PBEsol run on In3AgP2Se2 (P-4m2), Cd-on-In substitution (next to 4 P), on 1 of 12 sublattice sites finished: substitution energy = 0.60 eV
rVV10 run on 1T-TiS2 (P-3m1), Si substituting for S, 1 in 18 finished: substitution energy = 3.31 eV
PBEsol run on zinc-blende AlAs (F-43m), Ni-on-Al substitution, on 1 of 16 sublattice sites (remark: doubtful) finished: substitution energy = 2.30 eV
WC run on La5Si3O (Fmmm), S-on-O substitution, on 1 of 4 sublattice sites (remark: doubtful: it includes the strain energy of another functional's geometry) finished: substitution energy = 3.01 eV
r2SCAN run on Zn5SSe2Te2 (I-4m2), Al-on-Zn substitution (next to 4 Te), on 1 of 15 sublattice sites finished: substitution energy = 1.58 eV
r2SCAN run on NiV2Si2 (C2/m), Cu-on-Ni substitution, on 1 of 6 sublattice sites finished: substitution energy = 1.06 eV
PET-OMAD-S (machine-learned potential) run on Pb7S2Se3Te2 (P-1), I-on-Se substitution (site 1 of 2), on 1 of 6 sublattice sites finished: substitution energy = 0.15 eV
r2SCAN+D3(BJ) run on h-GaTe, Rh-on-Te substitution, on 1 of 16 sublattice sites finished: substitution energy = 2.49 eV
HSE06 run on NiPt7Si8 (Pm), Au-on-Pt substitution (site 7 of 7), on 1 of 14 sublattice sites finished: substitution energy = 2.30 eV
r2SCAN+SOC run on Sr2Pd3AuGa4 (P-4m2), Al substituting for Ga (site 1 of 3), 1 in 16 (remark: doubtful: it includes the strain energy of another functional's geometry) finished: substitution energy = -0.07 eV
BEEF-vdW run on SrPt3P (C2/m), Al substituting for Pt (12-fold site), 1 in 18 (remark: doubtful: it includes the strain energy of another functional's geometry) finished: substitution energy = 0.10 eV
WC run on Al2Pt2MgCa (P-3m1), In-on-Al substitution, on 1 of 12 sublattice sites (remark: doubtful: it includes the strain energy of another functional's geometry) finished: substitution energy = 0.42 eV
r2SCAN run on Al2O3 (Pbcn), Zn substituting for Al, 1 in 16 finished: substitution energy = 6.13 eV
rev-vdW-DF2 run on Co2CrW (P4/mmm), Hf-on-W substitution, on 1 of 8 sublattice sites (remark: doubtful: it includes the strain energy of another functional's geometry) finished: substitution energy = -0.16 eV
PET-MAD-S 1.6 (machine-learned potential) run on Zr3Hf4N8 (C2/m), W-on-Zr substitution (site 2 of 2), on 1 of 6 sublattice sites finished: substitution energy = 3.72 eV
r2SCAN+rVV10 run on NiCaGe (P4/nmm), In-on-Ge substitution, on 1 of 8 sublattice sites finished: substitution energy = 0.72 eV
MACE-MPA-0 (machine-learned potential) run on V5RuGe2 (P-4m2), Pd substituting for Ru, 1 in 4 finished: substitution energy = 0.46 eV
rev-vdW-DF2 run on Heusler AlCo2Ti (Fm-3m), W-on-Ti substitution, on 1 of 8 sublattice sites (remark: doubtful: it includes the strain energy of another functional's geometry) finished: substitution energy = 1.63 eV
r2SCAN run on Y4GeBi2Te (P2/m), Sb substituting for Te, 1 in 4 finished: substitution energy = 0.82 eV
r2SCAN run on Cu3YO4 (Pm-3n), P-on-O substitution, on 1 of 16 sublattice sites finished: substitution energy = 4.07 eV
LDA run on alpha-CdP2, B-on-P substitution (site 2 of 2), on 1 of 16 sublattice sites (remark: doubtful: it includes the strain energy of another functional's geometry) finished: substitution energy = 1.90 eV
PBEsol run on Ti4HfN5 (I4/mmm), Bi-on-Hf substitution, on 1 of 5 sublattice sites finished: substitution energy = 9.04 eV
r2SCAN+D3(BJ)-ATM run on Mo2C (P-31m), Hf-on-Mo substitution, on 1 of 18 sublattice sites (remark: doubtful) finished: substitution energy = -1.38 eV
HSE06 run on wurtzite ZnSe (P63mc), Sn substituting for Zn, 1 in 18 finished: substitution energy = 2.25 eV